cubic yttrium sesquioxide (Ia-3), silicon on the yttrium site, most favourable atomic arrangement for each defect charge; DFT-HSE06 (remark: not checked against measurements); trap level Et − Ev (+2/+1) 0.68 eV; pressure coefficient of the (+2/+1) transition level relative to the valence band maximum -16 meV/GPa; pressure coefficient of the (+2/+1) transition level relative to the conduction band, as depth below the CBM 45 meV/GPa
WO3 (tungstia) (P21/c), molybdenum on the tungsten site; DD-RSH-CAM (remark: not converged with the cell's size; less sure for a partly filled d or f shell; a charge may not be stable; a less sure level); trap level Et − Ev (−1/−2) 3.11 eV; trap depth Ec − Et (−1/−2) 0.78 eV
Mg-substituted GaAs (F-43m, Ga-site dopant fraction 6.25%, dopant concentration 1.4×10²¹ cm⁻³), periodically repeated neutral dopants, lattice constants fixed at the undoped r2SCAN values, no SOC; DFT-r2SCAN (remark: not checked against measurements); distance of EF below the VB edge 0.312 eV; depth of EF below the CB edge 1.331 eV
β-trisilicon tetranitride (P63/m), pair made of boron on the silicon site and boron on the silicon site, most favourable atomic arrangement for each defect charge; DFT-r2SCAN (remark: the pair may not be bound; not checked against measurements); charge-state -2 relaxation volume, Fermi level pinned to the valence band edge -13.2 Å3; relaxation volume at charge -2, Fermi level at the bottom of the conduction band -17.9 Å3; gradient of formation energy against tensile biaxial strain, (001) plane, charge -2, p-type limit (EF at VBM) 339 meV/%; rate of change of the formation energy with uniaxial-stress tensile strain along [100], q = -2, Fermi energy at the valence band edge, lowest value over orientations 91 meV/%; max ∂E_form/∂ε for [100] uniaxial stress, tension positive, maximum taken over orientations, charge state q = -2, εF = VBM 107 meV/%
Si(001) 2×1 surface, H-terminated away from the reaction site, with one As atom immediately beneath the site, reaction Si2H6(g) → SiH3* + SiH3* (dissociative adsorption) at the two atoms of one dimer (bare Si and bare Si), 2.36 nm² surface cell; r2SCAN+rVV10 (remark: this method missed its lab check on barriers; a lower path may exist); surface reaction barrier from the adsorbed reactant, E_act 1.32 eV; transition-state energy relative to the separated reactants 0.90 eV; Ea,rev 2.65 eV; ΔE‡_overall, largest rise from any state to a subsequent one 1.32 eV
reaction of adsorbed NH3 with adsorbed Br to give adsorbed NH2 and adsorbed HBr on Mo(110) pre-covered with 6.2 Br atoms per nm², surface cell area 1.12 nm²; optB88-vdW//rev-vdW-DF2 (remark: not checked against measurements); ΔE of reaction with adsorbates at infinite separation 1.62 eV
MgF2 (110), top Mg atom (originally bonded to 5 F) carrying 1 HCOO (the surface has 1 F fewer), 1.58 nm² surface cell; r2SCAN+rVV10; atomic charge of Mg from Bader analysis 1.79 e; net Bader charge of all ligands -0.87 e; distance the Mg atom is displaced outwards 0.15 Å; shortest bond length between the Mg atom and the surface 2.00 Å; Nb(Mg–surface), remaining 5
Al/Ru-terminated RuAl(110) with an adlayer of C atoms, surface cell area 1.01 nm²; rev-vdW-DF2; φ (coverage 5.9 nm⁻²) 5.54 eV; mean Bader charge per adsorbate at 5.9 per nm² -0.94 e; φ (coverage 7.9 nm⁻²) 5.74 eV; mean Bader charge per adsorbate at 7.9 per nm² -0.99 e; φ (coverage 8.9 nm⁻²) 5.64 eV; mean Bader charge per adsorbate at 8.9 per nm² -1.02 e
I elimination from cyclo[CH(SiI)CHCHCHCH]* to give cyclo[CH(Si)CHCHCHCH]* + I* on the Si-terminated (011) face of PtSi (b < a < c); r2SCAN+rVV10//rev-vdW-DF2 (remark: not checked against measurements); ΔE of reaction with adsorbates at infinite separation -0.25 eV
the gas-phase dissociative ionization e⁻ + As(O)H2 → AsH2 + O⁺ + 2 e⁻; r2SCAN-D4//ωB97X-D3(BJ) (remark: not checked against measurements); thermochemical threshold Eth(0 K) 17.17 eV
(Gd, Nb)-codoped t-ZrO2 (P42/nmc) with dopants on 6.25% and 6.25% of cation sites, respectively, zero stress, one Zr28Gd2Nb2O64 special quasirandom structure (SQS); DFT-r2SCAN (remark: not checked against measurements; 4f levels left out); calculated bandgap energy (counting any defect levels) 3.76 eV
amorphous SiO2 with 4.1 OH groups/nm², Ta atom (in Cl3Ta; bonded to 3 Cl, and to 2 O of the surface) of the adsorbed product of the step O-H* + O-TaCl4* → (O)2TaCl3* + HCl (earlier: TaCl5 binds at O-H and loses Cl as HCl), adsorbate coverage of 0.69 per nm²; r2SCAN+rVV10 (remark: one small patch, and a learned potential made the glass; the surface is metastable, as it has a lower form; the product may have lower forms); Ta-Cl bond length (min) 2.26 Å; maximum bond distance r_max(Ta–Cl) 2.37 Å; length of the shortest bond from tantalum to surface oxygen 1.84 Å; longest Ta–O bond length to the surface 1.89 Å; vertical position with respect to the top non-H surface atom prior to adsorption 1.0 Å